DFT results

We ran DFT-PBE on aluminium oxide in Pna2<sub>1</sub> and found that its formation energy per atom is -3.00 eV per atom. In the lab, it shows a formation enthalpy of -397 kcal/mol, or -3.44 eV/atom (κ, 298 K).

We ran DFT (LDA) on Bi<sub>2</sub>Sr<sub>2</sub>CdCu<sub>2</sub>O<sub>8</sub> in I4/mmm and found that its formation energy per atom is -1.79 eV per atom.

When Al3B5N8 in C2 is calculated with revPBE (remark: doubtful: it includes the strain energy of another functional's geometry), the formation energy per atom is -0.90 eV per atom.

When NaLaZr<sub>2</sub>O<sub>6</sub> in I-42m is calculated with DFT (r2SCAN), the formation energy per atom is -3.50 eV per atom.